| Compound | Space group | Case | Method | Remark | ²⁹Si isotropic hf coupling (A_xx + A_yy + A_zz)/3 [MHz] | Anisotropic part b of the silicon-29 hyperfine interaction (where A∥ = a + 2b) [MHz] |
|---|---|---|---|---|---|---|
| diamond cubic silicon | - | substitutional Al complexed with an interstitial Cr atom (Al_Si–Cr_i), charge +1, spin 2, about Cs symmetry, nucleus: Si with 3 Si at 2.35 to 2.37 Å, 1 Al at 2.55 Å and 1 Cr at 2.65 Å, 2.65 Å from the atom with the most spin, mean of 2 alike | DD-PBE0 on HSE06 geometries | the isotropic part lacks core polarization | 5.84 | 2.16 |
| Si2N2O (disilicon dinitride oxide) | Cmc21 | N antisite on the O site complexed with an O vacancy (N_O–V_O), charge 0, spin 1/2, about Cs symmetry, nucleus: Si with 1 O at 1.62 Å and 3 N at 1.72 to 1.73 Å, 3.85 Å from the atom with the most spin, mean of 2 alike | r²SCAN on HSE06 geometries | the isotropic part lacks core polarization | 1.75 | -0.32 |
| 4H-silicon carbide | P63mc | Mg atom occupying a Si lattice site (Mg_Si), 4H polytype, charge 0, spin 1, on the quasi-cubic site of Si, about Cs symmetry, nucleus: Si with 4 C at 1.85 to 1.89 Å, 1.85 Å from the atom with the most spin, mean of 2 alike | PBEsol on HSE06 geometries | the isotropic part lacks core polarization | 8.28 | -0.34 |
| alpha-quartz silica | P3221 | Au atom occupying a Si lattice site (Au_Si), charge 0, spin 1/2, about C1 symmetry, nucleus: Si with 4 O at 1.60 to 1.65 Å, 4.81 Å from the atom with the most spin | r²SCAN on HSE06 geometries | the isotropic part lacks core polarization | 13.7 | -0.31 |
| beta-silicon nitride | - | Si vacancy complexed with an interstitial O atom (V_Si–O_i), charge +3, spin 1/2, about C1 symmetry, nucleus: Si with 4 N at 1.72 to 1.83 Å, 2.74 Å from the atom with the most spin | r²SCAN on HSE06 geometries | the isotropic part lacks core polarization | -20.9 | -2.77 |
| zinc-blende SiGe | F-43m | B on Si's site next to a vacancy of Si, an ordered alloy, charge -1, spin 1, about Cs symmetry, nucleus: Si with 4 Ge at 2.40 to 2.41 Å, 6.19 Å from the atom with the most spin, mean of 2 alike | PBEsol on HSE06 geometries | the isotropic part lacks core polarization | -5.76 | -1.07 |
| HfSiO4 | I41/amd | vacancy of O next to interstitial H, charge 0, spin 1/2, about Cs symmetry, nucleus: Si with 1 H at 1.47 Å and 3 O at 1.62 Å, 3.18 Å from the atom with the most spin | r²SCAN on HSE06 geometries | this charge is never the stable one; the isotropic part lacks core polarization | -331 | -10.5 |